Computed values

With DD-RSH-CAM, we obtain for NaNCO (space group R3m) a theoretical band gap of 8.95 eV. With DD-r2SCANH, we obtain for Lu$_2$ScAlO$_6$ (space group C2/m) ([010] axis strained uniaxially by +3%) a theoretical band gap of 6.56 eV.